According to r²SCAN+D3(BJ), hexagonal Mo1 S4 Se2 Ti2 [P6̄m2] has a computed band gap of 0.00 eV. At the r²SCAN+D4 level, tetragonal Ga5 In1 Sb6 [P4̄m2] shows a computed band gap of 0.26 eV.